Computed values

At the r²SCAN+rVV10 level, RaZn3O4 (P3121) shows a net magnetization of 0.00 μB per atom.
At the r2SCAN level, the (111) surface of Cu3AsSe4 (I-42m) shows a surface energy per unit area of 0.33 J/m^2.
According to r²SCAN+rVV10, the (110) face of tetragonal Mg$_{3}$CdTe$_{4}$ (I$\bar{4}$2m, #121) (against: water) has an E$_{vac}$ − E$_{VBM}$ (semilocal DFT) of 6.00 eV and an electron affinity χ from a semilocal functional of 3.31 eV.
At the HSEsol level, monoclinic Cu$_{16}$Zn$_{8}$Sn$_{8}$PTe$_{7}$Se$_{23}$Br (Cm, #8) shows a net magnetization of 0.00 μB per atom.